First-principles data

| formula | symmetry | case | method | result |
|---|---|---|---|---|
| TaSi | Cmmm | - | AM05 | N(E) within ~0.2 eV of EF 0.409 states/eV per atom; average Fermi velocity 8.333 10⁵ m/s |
| ScNbSn4 | F222 | - | revPBE | average volume per atom 23.0 Å³ per atom |
| Sn3Ge | P-4m2 | -2.4% biaxial (001) strain at constant perpendicular cell length | PBE | softest optical mode frequency at q = 0 (negative if unstable) 36.92 cm-1 |
| Ca5Ge3H | I4/mcm | - | PET-OMAD-S (machine-learned potential) | formation enthalpy -0.68 eV atom⁻¹ |